DFT results

r²SCAN+rVV10 run on MoO7WZr (P-1, #2) finished: formation energy = -2.69 eV atom⁻¹
r²SCAN run on CrRhV4 (P3m1, #156) finished: maximum on-site magnetic moment = 1.26 μB, spontaneous magnetization = 0.07 T, absolute spin polarisation at the Fermi level = 7 %, E(lowest non-FM order) − E(FM) = -5 meV per magnetic atom
G₀W₀@HSE06 with spin-orbit coupling run on BaSn2 (P-3m1, #164), start: HSE06 finished: class margin from G₀W₀ quasiparticle energies = 0.73 eV, E_inv (G0W0, negative for inverted bands) = -1.55 eV, lasting inversion energy E_inv at the G_0W_0 level = -0.73 eV
AFQMC on cohesion (against r²SCAN) run on Be4LiP3 (I4mm, #107) finished: cohesive energy correction ΔE_coh from AFQMC = -0.07 eV atom⁻¹
G₀W₀@HSE06 run on Al(N3)3 (aluminum triazide) (R-3m, #166), start: HSE06 finished: min. Eg^dir (G0W0, HSE06 start) = 7.37 eV, difference between the lowest direct and fundamental band gaps (E_dir − Eg) from G₀W₀ on top of HSE06 = 0.00 eV
r²SCAN run on In3O6Y (P21/m, #11) finished: magnetic moment per atom = 0.00 μB/atom
r²SCAN run on 2H-niobium diselenide (P63/mmc, #194) (remark: the magnetic order is undecided) finished: magnetic moment per atom = 0.31 μB/atom
r²SCAN run on KLiTl3Lu3Cd3ZnMn2S13 (P3m1) finished: magnetic moment per atom = 0.00 μB/atom
r²SCAN run on Cs2Hg3Sn2 (I213, #199), (321) facet (remark: perhaps lowered by a distortion) finished: surface energy = 0.27 J/m^2
r²SCAN+rVV10 run on Bi2WTe5 (P21/m) finished: density ρ = 7.91 g/cm^3, energy above the convex hull of competing phases = 127 meV atom⁻¹, energy of cohesion = 3.33 eV atom⁻¹, Fermi-level density of states = 0.18 per eV per atom
r²SCAN run on rutile GeO2 (P42/mnm) finished: calculated energy band gap = 2.51 eV; vs measured: band gap 4.6 eV (rutile)
r²SCAN run on PtSi2O6 (P-1) finished: volume per atom = 13.7 Å^3/atom
r²SCAN run on Ga2O (gallium(I) oxide) (Pc, #7) finished: formation energy = -1.13 eV atom⁻¹; vs measured: Ga2O (phase not stated): formation enthalpy -85 kcal/mol (298 K)
r²SCAN+rVV10 run on Mg3N2Se2V (P21, #4) finished: volume per atom = 16.8 Å^3/atom
r²SCAN run on LaNaO6ScTa (Pc, #7) finished: density ρ = 6.35 g/cm^3, energy above the convex hull of competing phases = -3 meV atom⁻¹, energy of cohesion = 6.77 eV atom⁻¹
r²SCAN run on Bi2In3Li3 (R-3m, #166), (0001) facet finished: surface energy = 0.28 J/m^2